Calculated properties

1. a-Ga2O3, Ga atom (bonded to 4 O; to 5 O without the defect; 3.80 Å from the defect) at interstitial H (charge -1; as H on metal; nearest metals Ga at 1.5 Å, Ga at 2.9 Å, Ga at 2.9 Å, Ga at 3.0 Å and Ga at 3.3 Å): LAK on r2SCAN geometries (remark: such values missed their lab check; a learned potential made the glass; usually not the lowest form at this charge) ⁷¹Ga quadrupolar coupling constant C_Q 10.4 MHz